DFT results

compound; space group; case; theory; strain perpendicular to the (0001) plane [%]
MoO9W2; P-3m1; biaxially strained by +1.5% in the (0001) plane; GGA-PBEsol; -1.740
Sn2Ge3; R-3m; +1.6% biaxial strain in the (0001) plane; GGA-PBE; -0.676
NbMoCN; R3m; -1% biaxial strain in the (0001) plane; GGA-PBE; 0.926
Co6Ge6Hf; P6/mmm; biaxially strained by -1.2% in the (0001) plane; GGA-PBEsol; 0.628
MoS3TeW; P3m1; biaxially strained by -3% in the (0001) plane; PBE+D3(BJ); 1.099
AsIn3NSb; P3m1; biaxially strained by -0.8% in the (0001) plane; GGA-PBEsol; 0.517
ZrMoP; P-62m; +1.6% biaxial strain in the (0001) plane; GGA-PBEsol; -1.192
δ′-niobium mononitride; P63/mmc; biaxially strained by +2.4% in the (0001) plane; GGA-PBEsol; -1.298
Sn2SSe3; P-3m1; +0.5% biaxial strain in the (0001) plane; r2SCAN+D3(BJ); -0.403
Al2C3Zr5; R-3m; biaxially strained by -3% in the (0001) plane; GGA-PBEsol; 1.803
InN7Sc6; R-3m; biaxially strained by -3% in the (0001) plane; GGA-PBEsol; 1.488
Ga2NP; P3m1; biaxially strained by -1% in the (0001) plane; GGA-PBE; 0.438
Al2Ga3N6Sc; P31m; biaxially strained by +0.5% in the (0001) plane; GGA-PBEsol; -0.374
molybdenum mononitride; P63/mmc; biaxially strained by -1.6% in the (0001) plane; GGA-PBE; 0.902
Ag2PbAsI; P3m1; +0.75% biaxial strain in the (0001) plane; GGA-PBEsol; -0.816
GeS3Sn4Te2; R3m; biaxially strained by +0.5% in the (0001) plane; GGA-PBE; -0.636